1. SnGe in #25: DFT-LDA density of states within about 0.2 eV of the Fermi level 0.116 states/eV per atom
2. In2GaSbAs2 in P3m1: PW91 density of states within about 0.2 eV of the Fermi level 0.067 states/eV per atom
3. IrPtGeSi in #11: GGA-PBEsol density of states within about 0.2 eV of the Fermi level 0.152 states/eV per atom
4. AuAlGa in F-43m, (110) surface, 8.5 Å film: WC density of states within about 0.2 eV of the Fermi level 0.428 states/eV per atom
5. Janus PtSSe, atomically thin sheet, 4 layers: WC (remark: doubtful) density of states within about 0.2 eV of the Fermi level 0.159 states/eV per atom
6. C16 Zr2Fe, (101)-oriented surface, 4.2 Å film: GGA-PBEsol density of states within about 0.2 eV of the Fermi level 1.260 states/eV per atom
7. WCo in #187, (11-20)-oriented surface, 8.1 Å film: RPBE density of states within about 0.2 eV of the Fermi level 1.107 states/eV per atom, spin polarisation near the Fermi level -13.39 %, largest spin moment on one atom 0.937 μB
8. NbSTe in #160, atomically thin sheet, 3 layers: DFT-LDA density of states within about 0.2 eV of the Fermi level 0.855 states/eV per atom
9. Mg, slab model of the (10-11) surface, about 11 Å thick, with Zn for the outermost Mg: GGA-PBE density of states within about 0.2 eV of the Fermi level 0.484 states/eV per atom
10. Ti3GaAl2, slab model of the (001) surface, about 14 Å thick ({101} on the underlying tetragonal axes): rSCAN density of states within about 0.2 eV of the Fermi level 0.975 states/eV per atom
11. TaWN2 in #44, (100)-oriented surface, 4.4 Å film: r²SCAN density of states within about 0.2 eV of the Fermi level 0.809 states/eV per atom
12. CoAuAl3 in P3m1, (11-20) surface, 8.2 Å film: DFT-LDA density of states within about 0.2 eV of the Fermi level 0.407 states/eV per atom
13. hcp Cu in P63/mmc, (0001) surface, 16.5 Å film: WC density of states within about 0.2 eV of the Fermi level 0.340 states/eV per atom
14. TiCrC2 in #166, (11-20)-oriented surface, 4.4 Å film: r²SCAN density of states within about 0.2 eV of the Fermi level 0.516 states/eV per atom
15. Ni2GaAl2 in #156: GGA-PBEsol density of states within about 0.2 eV of the Fermi level 0.269 states/eV per atom, shear modulus (Hill average) 89.92 GPa, Young's modulus (Hill average) 223.2 GPa, elastic constant C11 258.4 GPa, elastic constant C12 93.46 GPa, elastic constant C13 68.44 GPa
16. CoNiGe2 in #31, (010)-oriented surface, 10.7 Å film: GGA-PBE density of states within about 0.2 eV of the Fermi level 0.836 states/eV per atom